TaWS3Se, free-standing 2D crystal, -2% uniaxial strain in its plane, at right angles to a shortest lattice vector
functional: GGA-PBE
DOS within ~0.2 eV of E_F: 0.505 states/eV per atom
elastic strain energy: 4.793 meV/atom
uniaxial stress (tension positive): -2.302 N/m